Computed values

FeSi₄As₂P₂ (No. 1)
functional: revTPSS
remark: doubtful: it includes the strain energy of another functional's geometry
FeSi₄P₄–FeSi₄As₄ mixing energy (P1 endmembers as reference): 13.22 meV/atom

SnZn₂Sc₂ (No. 127), neutral vacancy on the scandium sublattice (VSc), relative to the pure elements, supercell of 30 atoms
functional: PET-OMat-S (machine-learned potential)
ΔE_f: 2.41 eV

SnCdAgCuSe₄ (No. 5)
functional: DFT (PBEsol)
ρ: 5.824 g/cm^3
average nearest-neighbour interatomic distance: 2.469 Å
average distance from Cu to its 4 nearest neighbors: 2.382 Å
average distance from Ag to its 4 nearest neighbors: 2.599 Å

V₂BaO₆ (No. 14), (010)-oriented surface, 10.6 Å thick
functional: DFT (PBEsol)
surface energy σ: 0.55 J m⁻²